Calculated properties

Crystal & Case & Functional & Remark & Result \\
\hline
five-coordinate site of α-AlF₃(01-12) & ligand transfer F* + AlCl(CH3)2 → Cl* + AlF(CH3)2, which hands Cl to a top Al atom (originally bonded to 5 F; already with 2 Cl in place of as many F), 1.92 nm² surface cell & r²SCAN+rVV10 & other bonds change too; the ligand ends on another atom & ZPE correction to the reaction energy (separated reactants → separated products) -0.03 eV \\
Y₂Si₂O₇ with an amorphous structure & reaction Si-O + NH3 → Si-NH2 + H-O of one molecule with one Si-O bond, one reaction site chosen for a low transition state: 1.61 Å bond, attacked Si 4-fold coordinated by O, leaving O linked to 1 Si and 2 Y, making angles of 120° and 130° with the bond & r²SCAN+rVV10 & a learned potential made the glass; other bonds change too; the attacked bond doesn't fully break & reaction-energy zero-point correction ΔZPE (free gas and pristine glass as reference) 0.13 eV \\
otherwise H-covered Si(110) & reaction SnH3* + H* → SnH2* + H2(g) (elimination from an adsorbed fragment; the group's H leaves with the other site's H) at two bonded surface atoms (Si-SnH3 and Si-H), 1.25 nm² cell & r²SCAN+rVV10 & the path's product lies well above the lowest & zero-point contribution to the reaction energy, products at infinite separation -0.14 eV \\
fluorinated bixbyite In₂O₃(111), with 10.1 F per nm² & etch step *InF3 + *O + HF(g) + H2O(g) → *InF3-F + *O-H + H2O(g) (HF splitting its H-F bond over InF3 and O, with H2O as the proton's relay), at a site with one In that starts bonded to O at 2.09, O at 2.17, O at 2.29, F at 2.11, F at 2.16 and F at 2.24 Å, 1.78 nm² cell & r²SCAN+rVV10 & a surface atom is also pulled from its site; the surface has many forms, and lower ones may exist & ZPE correction to the reaction energy (separated reactants → separated products) 0.11 eV \\
bare (001) surface of monoclinic WO₃ & etch step HF(g) → F (on 1 W) + H (on 1 O) (HF splitting its H-F bond, starting over W and O), 1.08 nm² surface cell & r²SCAN+rVV10 & the product is barely a minimum & zero-point correction to ΔE_r, infinitely separated reactants to product 0.08 eV \\
amorphous Zr2Al2O7 & reaction Al-O + H2 → Al-H + H-O of one molecule with one Al-O bond, at one 1.86 Å bond picked for a low transition state, with the attacked Al bonded to 5 O, and the leaving O to 2 Al and 2 Zr at angles of 90°, 132° and 140° to the bond & r²SCAN+rVV10 & a learned potential made the glass; other bonds change too & reaction-energy zero-point correction ΔZPE (free gas and pristine glass as reference) 0.25 eV \\
otherwise clean AlN(10-10) & reaction Al(CH3)2* + H* → AlCH3* + CH4(g) (elimination from an adsorbed fragment; the group's CH3 leaves with the other site's H) at two bonded surface atoms (Al-H and N-Al(CH3)2), 1.23 nm² supercell & r²SCAN+rVV10 & the surface rearranged as it relaxed & zero-point contribution to the reaction energy, products at infinite separation 0.03 eV \\
bare GaSb(110) & etch step (*Cl)(*SbH)GaCl2 → the surface without it + GaCl3(g) (GaCl3 leaving; once the site has reacted with 3 HCl), 1.58 nm² cell & r²SCAN+rVV10 & - & ZPE(separated products) − ZPE(reactants) -0.03 eV \\
Ge(110) with every top Ge atom bearing a single F & etch step H(g) → H (on the site's own Ge), with the surface's Ge-Ge parted (the first reaction of H• near the Ge-Ge back bond of (*Ge)(*GeF)GeF2; once the site has reacted with 1 F2), 1.36 nm² surface cell & r²SCAN+rVV10 & - & zero-point correction to ΔE_r, infinitely separated reactants to product 0.21 eV \\
diamond(100)-(2×1), with one H on each dimer atom & etch step (*C)2(*CH)CH + Br(g) → (*C)2(*CH)C• + HBr(g) (Br• taking H), 1.01 nm² cell & r²SCAN+rVV10 & without the halogen atom's spin-orbit coupling & ZPE correction to the reaction energy (separated reactants → separated products) -0.18 eV \\
α-cristobalite SiO₂(101) at a hydroxyl coverage of 4.9 nm⁻² (one OH per silanol Si) & reaction O-H* + Si2Cl6 + NMe3 → O-Si(SiCl3)Cl2* + NMe3·HCl (first ligand exchange; SiCl3 = trichlorosilyl), 1.63 nm² supercell & r²SCAN+rVV10 & other bonds change too & ZPE correction to the reaction energy from separated reactants to separated products -0.02 eV \\
SrTiO₃ with an amorphous structure & reaction Ti-O + HF → Ti-F + H-O of one molecule with one Ti-O bond, one site chosen for a low-lying TS, bond length 1.8 Å, attacked Ti neighbors: 5 O, leaving O neighbors: 1 Ti + 3 Sr, angles to the bond: 100°, 100°, 106° & r²SCAN+rVV10 & a learned potential made the glass; other bonds change too; the molecule falls apart with no barrier; the attacked bond doesn't fully break & reaction-energy zero-point correction ΔZPE (free gas and pristine glass as reference) 0.09 eV \\
bare (-111) surface of monoclinic ZrO₂ & ligand transfer O* + COF2 → O-COF* + F*, which hands F to a top Zr atom (originally bonded to 6 O), 1.33 nm² surface cell & r²SCAN+rVV10 & the ligand ends on another atom & zero-point correction to ΔE_r, infinitely separated reactants to product 0.05 eV \\
amorphous La2Si2O7 & reaction La-O + HCl → La-Cl + H-O of one molecule with one La-O bond, at one 2.41 Å bond picked for a low transition state, with the attacked La bonded to 7 O, and the leaving O to 1 Si and 2 La at angles of 97° and 121° to the bond & r²SCAN+rVV10 & a learned potential made the glass; other bonds change too; the molecule falls apart with no barrier; the attacked bond doesn't fully break & reaction-energy zero-point correction ΔZPE (free gas and pristine glass as reference) 0.15 eV \\
F-covered Ti(0001) (3.4 F atoms per nm² on the terrace) & etch step *TiF + *F → TiF2(g) (the Ti is an adatom, and takes F from the terrace), 1.19 nm² surface cell & r²SCAN+rVV10 & r2SCAN+rVV10's magnetism here may be an artefact; the open-shell product is less sure & ZPE(separated products) − ZPE(reactants) -0.05 eV \\
clean Ni(111) & etch step HCl(g) → Cl (on 3 Ni) + H (on 3 Ni) (HCl breaking its H-Cl bond), 0.83 nm² surface cell & r²SCAN+rVV10 & - & zero-point correction to ΔE_r, infinitely separated reactants to product 0.03 eV \\
amorphous InGaZnO4 & reaction Ga-O + HCl → Ga-Cl + H-O of one molecule with one Ga-O bond, at one 1.92 Å bond picked as typical, with the attacked Ga bonded to 5 O, and the leaving O to 1 Ga, 2 Zn and 1 In at angles of 102°, 105° and 109° to the bond & r²SCAN+rVV10 & a learned potential made the glass; other bonds change too; the molecule falls apart with no barrier; the attacked bond doesn't fully break; includes a lasting rearrangement of the glass & reaction-energy zero-point correction ΔZPE (free gas and pristine glass as reference) 0.18 eV \\
bare GeO₂ rutile (110) & etch step *GeBr + HBr(g) → *GeBr-Br + H (on 1 O) (HBr splitting its H-Br bond; once the site has reacted with 1 HBr), 1.07 nm² surface cell & r²SCAN+rVV10 & other bonds change too; sensitive to the slab's thickness & zero-point term in the energy of reaction, referenced to the separated reactants 0.17 eV \\
otherwise H-terminated 4H-SiC(11-20) & reaction AlCl3(g) → AlCl2* + Cl* (dissociative adsorption; AlCl2 goes to the C atom and Cl to the Si atom) at two bonded surface atoms (bare Si and bare C), 1.07 nm² supercell & r²SCAN+rVV10 & - & ZPE correction to ΔE_r, separated reactants → product 0.06 eV \\
hydroxylated rutile SnO₂(110) with 4.7 on-top OH and 4.7 bridging OH per square nanometre & reaction O-ZnCl* + H2O → O-Zn(OH)* + HCl (co-reactant's ligand exchange; following O-H* + ZnCl2 → O-ZnCl* + HCl; the grafted Zn is bonded to one O and one OH of the surface), 1.29 nm² surface cell & r²SCAN+rVV10 & other bonds change too; sensitive to the slab's thickness & ZPE correction to the reaction energy, separated reactants → separated products -0.01 eV \\
amorphous SiBCN containing 8 atomic percent hydrogen (modeled as Si₂₈B₂₄N₅₄C₈H₁₀) & reaction Si-N + HBr → Si-Br + H-N of one molecule with one Si-N bond, one scissile bond of 1.76 Å picked for a low-energy TS, attacked Si centre bearing 4 N, departing N bearing 1 H and 2 Si at 123° and 123° to the scissile bond & r²SCAN+rVV10 & the glass is a bond-switching model; this glass's gap and easiest reactions may be those of defects; the molecule splits at another bond first; the attacked bond doesn't fully break & reaction-energy zero-point correction ΔZPE (free gas and pristine glass as reference) 0.17 eV \\
Zn₂SiO₄ with an amorphous structure & reaction Zn-O + HF → Zn-F + H-O of one molecule with one Zn-O bond, for cleavage of one typical Zn–O bond of length 2.09 Å, Zn center bound to 4 O, departing O bound to 1 Si and 3 Zn, angles at O of 89°, 104° and 121° to the bond & r²SCAN+rVV10 & a learned potential made the glass; other bonds change too; the molecule falls apart with no barrier & reaction-energy zero-point correction ΔZPE (free gas and pristine glass as reference) 0.08 eV \\
fluorinated α-Al₂O₃(0001) with 10.2 F/nm² & ligand transfer F* + Al(CH3)3 → CH3* + AlF(CH3)2, which hands CH3 to a top Al atom (originally bonded to 2 O and 2 F; already with 1 CH3 in place of as many F), 1.37 nm² surface cell & r²SCAN+rVV10 & the ligand ends on another atom; the starting surface has a lower form & ZPE correction to the reaction energy (separated reactants → separated products) 0.01 eV \\
Hf₂Si₂O₅N₂ with an amorphous structure & reaction Si-N + HCl → Si-Cl + H-N of one molecule with one Si-N bond, for one typical Si–N bond of length 1.7 Å, Si bound to 2 O and 2 N, departing N bound to 3 Si, Si–N–Si angles of 122° and 123° to this bond & r²SCAN+rVV10 & a learned potential made the glass; other bonds change too; the molecule splits at another bond first & reaction-energy zero-point correction ΔZPE (free gas and pristine glass as reference) 0.15 eV \\